DFT results

Task: estimate the rev-vdW-DF2 result for the band of the Ge-H stretch of GeH bonded to Ge and two Si (one mode per cell) at the reacting site before the step Cl* + H* → HCl(g) (at two bonded surface atoms (Ge-Cl and Ge-H)) on H/Si(110) (H-capped everywhere but the reacting site) (1.3 nm² cell).
Answer: harmonic wavenumber 1988 cm-1

Q: What does rev-vdW-DF2 give for the band of the O-H stretch of hydrogen-bonded OH bonded to Si (the higher in wavenumber of 2 such; one mode per cell) at the reacting site before the step O-H* + SiH3(NiPr2) → O-SiH3* + HNiPr2 on a-SiO₂ with 4.1 surface OH sites per nm² (1.5 nm² cell) (remark: such values missed their lab check in r2SCAN+rVV10; one small patch, and a learned potential made the glass)?
A: The harmonic wavenumber is 3443 cm-1.